Computed values

| compound | symmetry | functional | result |
|---|---|---|---|
| Tl2Gd3Cu5S8 | #8 | r2SCAN meta-GGA | computed direct band gap 1.64 eV; computed SOC-corrected band gap 1.39 eV |
| Rb2Ce2PaSe6 | C2/m | HSE06 hybrid DFT | computed direct band gap 2.28 eV |